First-principles data

compound; case; theory; remark; gallium-71 quadrupolar coupling C_Q [MHz]
amorphous InGaZnO4 (a-InGaZnO4); "Ga atom (bonded to 4 O; 3.82 Å from the defect) at an O vacancy (charge +2; the missing O was bonded to 2 Ga and 1 Zn; nearest metals Zn at 1.9 Å, Ga at 2.1 Å, Ga at 2.7 Å, In at 3.6 Å and Ga at 3.8 Å)"; LAK on r2SCAN geometries; "such values missed their lab check; a learned potential made the glass; includes a lasting rearrangement of the glass"; -14.4